DFT results

We ran DFT (PBEsol) on the (100) facet of CdZn2S3 (Imm2, orthorhombic) (7.7-Å-thick slab) and found that its ionization potential is 6.0 eV.
We ran r²SCAN+rVV10 on the (11-20) facet of MgPb4S2Se3 (R3m, rhombohedral) (4.2-Å-thick slab) (remark: doubtful: the cells may differ in a second way, such as a distortion that only some of them made, so their differences needn't come from the stated change) and found that its ionization potential is 5.2 eV.
When the (11-20) surface of InBiTe2 (R3m) (6.6 Å film) is calculated with r²SCAN+SOC, the ionization potential is 4.6 eV.
We ran HSE06+D3(BJ) on a sheet of Cu2HfSe3 (P21/m) (1 layer) and found that its ionization potential is 5.4 eV.
We ran hybrid DFT (HSE06) on the (001) facet of TiVO4 (Pmma, orthorhombic) (9.4-Å-thick slab) and found that its ionization potential is 6.2 eV.
When a sheet of As2Se3 (C2/m) (1 layer) is calculated with rev-vdW-DF2, the ionization potential is 5.4 eV.
When the (100) facet of ordered InP0.5As0.5 (Pca2_1, orthorhombic) (10.9-Å-thick slab) is calculated with r²SCAN+SOC, the ionization potential is 5.1 eV.
We ran r²SCAN+D3(BJ) on a two-dimensional (2D) nanosheet of ordered Hf0.5Ti0.5S2 (C2/m, monoclinic) (1-layer) and found that its ionization potential is 6.4 eV.
When the (311) surface of CaF2 (Fm-3m) (9.8 Å film) is calculated with DFT (r2SCAN), the ionization potential is 7.8 eV. In the lab, CaF2 (Fm-3m) shows an ionisation energy of 11.96 eV (printed as work function, Fermi energy plus half the gap).
We ran optB88-vdW on the (110) facet of Sr2MgBi2 (Cmc2_1, orthorhombic) (18.8-Å-thick slab) and found that its ionization potential is 2.6 eV.
When the (100) facet of Hg3SSe2 (Cmc2_1, orthorhombic) (19.2-Å-thick slab) is calculated with HLE17, the ionization potential is 6.9 eV.
When the (010) facet of Tl2Se3 (C2/c, monoclinic) (9.4-Å-thick slab) is calculated with WC, the ionization potential is 4.5 eV.
When the (10-10) facet of Sr2MgS3 (P-3m1, trigonal) (3.5-Å-thick slab) is calculated with HISS, the ionization potential is 4.4 eV.
When the (010) surface of BeCdSe2 (Pmc21) (20.9 Å film) is calculated with SCAN+rVV10, the ionization potential is 5.7 eV.
When the (010) facet of Cd3S2Te (Imm2, orthorhombic) (6.4-Å-thick slab) is calculated with hybrid DFT (HSE06), the ionization potential is 5.6 eV.
When a two-dimensional (2D) nanosheet of RhPoAt (C2/m, monoclinic) (2-layer) is calculated with TASK, the ionization potential is 4.4 eV.
When a two-dimensional (2D) nanosheet of ScBr3 (R-3, rhombohedral) (4-layer) is calculated with r²SCAN+D3(BJ), the ionization potential is 7.6 eV.
We ran hybrid DFT (HSE06) on the (010) surface of CsClF2 (C2/m) (12.1 Å film) and found that its ionization potential is 7.2 eV.
When a sheet of Sn2SSe3 (P-1) (2 layers) is calculated with rev-vdW-DF2, the ionization potential is 6.2 eV.
When the (100) facet of alpha-PbCl2 (7.7-Å-thick slab) is calculated with DFT (PBEsol), the ionization potential is 6.5 eV.
When the (110) facet of TlCuHfS3 (Cmcm, orthorhombic) (3.5-Å-thick slab) is calculated with hybrid DFT (HSE06), the ionization potential is 5.0 eV.
We ran MGGAC on a two-dimensional (2D) nanosheet of VPO5 and found that its ionization potential is 8.4 eV.
When the (010) facet of SrLaCuSe3 (P2_1/m, monoclinic) (4.1-Å-thick slab) is calculated with hybrid DFT (HSE06), the ionization potential is 5.6 eV.
When the (100) surface of MgZn2Te3 (I-4m2) (4.4 Å film) is calculated with DFT (PBEsol), the ionization potential is 5.5 eV.
When a two-dimensional (2D) nanosheet of WMo2Se4Te2 (Cm, monoclinic) (2-layer) is calculated with rev-vdW-DF2 (remark: doubtful), the ionization potential is 5.6 eV.
We ran DFT (LDA) on the (100) facet of Cs2CaCl2I2 (I4/mmm, tetragonal) (13.5-Å-thick slab) and found that its ionization potential is 5.5 eV.
When the (100) facet of Sr2GeAsSb (P-1, triclinic) (13.5-Å-thick slab) is calculated with rMS-RPBEl, the ionization potential is 3.4 eV.
We ran DFT (PBEsol) on a slab model of the (110) surface of Fr2Se (about 15 Å thick, with rubidium in place of the outermost francium) and found that its ionization potential is 3.4 eV.
When the (100) facet of KCd2F5 (Immm, orthorhombic) (7.0-Å-thick slab) is calculated with hybrid DFT (HSE06), the ionization potential is 8.3 eV.
When the (11-20) facet of AcTlSe2 (R-3m, rhombohedral) (13.5-Å-thick slab) is calculated with DFT (r2SCAN), the ionization potential is 4.3 eV.
When S substituting for Te (3-fold site) in a sheet of Sb2Te3 (1 in 36) is calculated with DFT (PBEsol), the ionization potential is 5.0 eV.
We ran DFT (r2SCAN) on the (010) facet of MgY2Te4 (C2/m, monoclinic) (6.4-Å-thick slab) and found that its ionization potential is 5.3 eV.